The band of the antisymmetric deformation of CH3 bonded to In (4 modes per cell) at the reacting site after the step O-SiMe3* + InMe3 → O-InMe2* + SiMe4 (earlier: SiMe3(NMe2) binds at O-H and loses NMe2 as HNMe2) on α-cristobalite SiO2(101) with 4.9 single silanols per nm² (1.6 nm² cell) was studied in r²SCAN+rVV10 (remark: such values missed their lab check in r2SCAN+rVV10; the product may have lower forms), where its harmonic wavenumber (intensity-weighted mean) equals 1446 cm-1 and its harmonic wavenumber with D in place of H equals 1047 cm-1.
Within HSE06 at r²SCAN's lattice, B on Ga's site next to interstitial N in wurtzite GaN (P63mc) (charge 0, Cs symmetry, local vibrational mode: the 3rd highest of 10) is found to have a harmonic wavenumber of 809 cm-1.
The band of the Si-H stretch of SiH bonded to three Si (one mode per cell) at the reacting site after the step GeH3CH3(g) → GeH2CH3* + H* (at the two atoms of one dimer (bare Si and bare Si)) on bare Si(001) slab with the (2×1) reconstruction (2.4 nm² cell) was studied in r²SCAN+rVV10 (remark: the product may have lower forms), where its harmonic wavenumber equals 2157 cm-1, its anharmonic wavenumber (Morse estimate) equals 2077 cm-1 and its harmonic wavenumber with D in place of H equals 1551 cm-1.
Within HSE06 at r²SCAN's lattice, the Al_{Hf}–S_{O} complex in m-hafnium(IV) oxide (charge +3, at a 3-fold site of O, C1 symmetry, local vibrational mode: the highest of 2, mainly a stretch of O-S) (remark: its lab check passed, but had no case like this) is found to have a harmonic wavenumber of 973 cm-1.
Within rev-vdW-DF2, the band of the rock of CH2 bonded to two C (mixed with the bend of CH bonded to two C and Ru; the lower in wavenumber of 2 such; one mode per cell) at the reacting site after the step Ru(chd)(CO)3 → Ru(chd)(CO)2* + CO (chd = 1,3-cyclohexadiene) on β-Si3N4(0001) with 6.0 NH2/nm² and 6.0 NH/nm² (1.5 nm² cell) (remark: such values missed their lab check in r2SCAN+rVV10; the product may have lower forms) is found to have a harmonic wavenumber of 787 cm-1.
The band of the bend of OH bonded to Ga (mixed with the bend of OH bonded to two Zn; one mode per cell) at the reacting site before the step O-H* + O-SiH3* → (O)2SiH2* + H2 (earlier: SiH3(NiPr2) binds at O-H and loses NiPr2 as HNiPr2) on amorphous InGaZnO4 with 6.9 OH per nm² (1.2 nm² cell) was studied in GGA-PBEsol (remark: such values missed their lab check in r2SCAN+rVV10; one small patch, and a learned potential made the glass), where its harmonic wavenumber equals 824 cm-1.
The band of the antisymmetric deformation of CH3 bonded to N (the lower in wavenumber of 2 such; 2 modes per cell) at the reacting site before the step NMe2* → NMe* + CH3* (earlier: NMe2 is adsorbed alone) on uncovered (0001) face of ruthenium (1.0 nm² cell) was studied in GGA-PBEsol (remark: such values missed their lab check in r2SCAN+rVV10), where its harmonic wavenumber (intensity-weighted mean) equals 1281 cm-1.
Within rev-vdW-DF2, the band of the rock of CH3 bonded to Si (the 2nd highest in wavenumber of 3 such; 2 modes per cell) at the reacting site before the step O-SiMe3* + ZnEt2 → O-ZnEt* + SiMe3Et (earlier: SiMe3(NMe2) binds at O-H and loses NMe2 as HNMe2) on hydroxyl-terminated α-Al2O3(0001) (15.3 μ-OH/nm²) (1.4 nm² cell) (remark: such values missed their lab check in r2SCAN+rVV10) is found to have a harmonic wavenumber (intensity-weighted mean) of 742 cm-1.
Within r²SCAN, the Be_{Si}–Sc_{Si} complex in 4H-carborundum (P63mc, hexagonal) (4H polytype, charge -1, C1 symmetry, local vibrational mode: the only one, mostly of atoms other than the defect's Be, in a phonon gap) (remark: its lab check passed, but had no case like this; the structure may be metastable in r2SCAN; the structure changed as it relaxed) is found to have a harmonic wavenumber of 702 cm-1, a harmonic wavenumber (96-site cell, one k-point) of 696 cm-1 and a harmonic wavenumber (¹³C in place of ¹²C at a C 1.82 Å from the defect's Be) of 690 cm-1.
The band of the up-and-down vibration of H bonded to three Mo (mixed with the in-plane vibration of H bonded to three Mo; the higher in wavenumber of 2 such; one mode per cell) at the reacting site before the step SiH2* → SiH* + H* (earlier: SiH4 dissociates at its bond to H, then the fragment gives H to the face) on uncovered (110) face of molybdenum (1.1 nm² cell) was studied in GGA-PBEsol (remark: such values missed their lab check in r2SCAN+rVV10), where its harmonic wavenumber equals 1189 cm-1.
The C_{Ge}–Si_{Ge} complex in germanium (at the measured lattice, charge 0, C3v symmetry, local vibrational mode: the highest of 4, mainly a stretch of Si-C) was studied in GGA-PBEsol, where its harmonic wavenumber (64-site cell, one k-point) equals 588 cm-1.